DFT results

| compound | case | functional | remark | d_min(Al–N) [angstrom] | largest bond length d(Al–N) [angstrom] | Al–Cl bond length to the adsorbate [angstrom] |
|---|---|---|---|---|---|---|
| AlN(0001) with 0.75 F per top-layer Al atom | surface Al atom (bonded to 3 N, and to Cl of the adsorbate; 1.7 Å below the adsorbate-free surface's top heavy atom; one of 3 alike) beside intact adsorbed SiCl4, adsorbed at a surface density of 1.00 × 10¹⁴ per cm² | r2SCAN+rVV10 | the slab has an unscreened polarization field; at best metastable, as a reacted form is lower; a bond of the surface opens | 1.86 | 1.90 | 2.35 |